1. threefold-coordinated oxygen vacancy adjacent to two Ti atoms in HfO2 at Δμ(O) = −4.15 eV: VASP (PBEsol, Makov-Payne) thermal ionization energy of the first trapped electron 1.61 eV, relaxation energy (1st e⁻) 0.711 eV, BE 0.939 eV